First-principles data

[rev-vdW-DF2] manganese ditelluride (space group Cmce): cell length a = 3.781 Å, lattice parameter b = 6.445 Å, c = 12.62 Å, calculated density = 6.699 g/cm³, mean NN distance = 2.655 Å, smallest first-neighbour distance of manganese = 2.655 Å; vs measured: MnTe2 (Pa-3): density 6.15 g/cm³ (from lattice constant)
[r²SCAN] La-Pd-Al compound LaPd4Al3 (space group R-3m): formation enthalpy = -0.9 eV/atom